Simulation summary

InGa₅TeSe₅ (space group Cm), two-dimensional (2D) nanosheet, 2-layer stack | r2SCAN+rVV10 (remark: doubtful) | electron affinity 3.84 eV
CsScGeBr₆(112̄0) surface (space group P312), 14.0 Å slab | SG4 | electron affinity 3.49 eV
Pd₃V₂S₈, P_S center (3-fold site) in a sheet, with 3.12% phosphorus | HISS (remark: doubtful) | electron affinity 5.58 eV
silicon disulfide (SiS₂), thin (010)-oriented layer, thickness t ≈ 12 Å | HISS | electron affinity 3.72 eV
Ga₂Al₃N₅(110) surface (space group I4/mmm), 8.2 Å slab | GGA-PBEsol | electron affinity 3.01 eV
SrTiO3 (space group P21/m), (100) surface, 10.8 Å film | GGA-PBEsol | electron affinity 2.24 eV; vs experiment: SrTiO3 (Pm-3m): electron affinity 3.9 eV
Be2SnGeP4 (space group I-4), (100) surface, 5.3 Å film | GGA-PBEsol (remark: doubtful: the cells may differ in a second way, such as a distortion that only some of them made, so their differences needn't come from the stated change) | electron affinity 4.50 eV
Mg4VO5 (space group I4/m), (001) surface, 4.2 Å film | r²SCAN (remark: not the ground state) | electron affinity 1.65 eV
Ca₂NiWO₆(010) surface (space group P2₁/c), 8.3 Å slab | HSEsol | electron affinity 3.31 eV
BiAlTe₃(010) surface (space group P2₁/m), 12.4 Å slab | r²SCAN | electron affinity 4.10 eV
SnGeS₂Se₂ (space group P2₁/m), two-dimensional (2D) nanosheet, 1L | HISS (remark: doubtful) | electron affinity 5.67 eV
InAlPSb (space group R3m), (11-20) surface, 8.4 Å film | r²SCAN | electron affinity 3.92 eV